Calculated properties

AlSnCoRu (P4mm), +1% biaxial strain in the (001) plane by PBE -> electronic density of states near the Fermi level (within about 0.2 eV) 0.362 states/eV per atom, spin polarization near the Fermi level 3.09 %, max. atomic spin moment m<sub>s</sub> 0.521 Bohr magnetons, E(ε) − E(0) 2.672 meV per atom, ⟨σ<sub>∥</sub>⟩ (tension positive) 2.965 GPa
AgPtNb<sub>3</sub>W<sub>3</sub> (Pmmm), on the lattice of W3Mo3PtAg by LDA (VWN) -> electronic density of states near the Fermi level (within about 0.2 eV) 0.968 states/eV per atom
PtZrSi<sub>2</sub> (Pmn2<sub>1</sub>), -1.5% biaxial strain in the (001) plane by LDA -> electronic density of states near the Fermi level (within about 0.2 eV) 0.273 states/eV per atom, E(ε) − E(0) 6.870 meV per atom, ⟨σ<sub>∥</sub>⟩ (tension positive) -4.810 GPa
RuNi (R-3m) by LAK -> electronic density of states near the Fermi level (within about 0.2 eV) 1.402 states/eV per atom, mean magnitude of the group velocity on the Fermi surface 3.311 10⁵ m/s
SnMnAu<sub>2</sub>S<sub>4</sub> (I-42m) by SCAN -> electronic density of states near the Fermi level (within about 0.2 eV) 0.118 states/eV per atom, spin polarization near the Fermi level 23.67 %, max. atomic spin moment m<sub>s</sub> 4.203 Bohr magnetons
VMg<sub>7</sub> (Fm-3m) by PBE (remark: not the ground state) -> electronic density of states near the Fermi level (within about 0.2 eV) 0.751 states/eV per atom, spin polarization near the Fermi level 9.48 %, max. atomic spin moment m<sub>s</sub> 2.514 Bohr magnetons
GeSn<sub>4</sub> (R-3m), +2.4% uniaxial strain along [010], other dimensions held by PBEsol -> electronic density of states near the Fermi level (within about 0.2 eV) 0.091 states/eV per atom
CoPt<sub>3</sub>GeSi<sub>3</sub> (Pm) by optB88-vdW -> electronic density of states near the Fermi level (within about 0.2 eV) 0.306 states/eV per atom